Calculated properties

formula, symmetry, theory, mean distance from Ba to its 10 nearest neighbours [Å]
SrBa₃H₄N₄, Imm2, r²SCAN, 2.883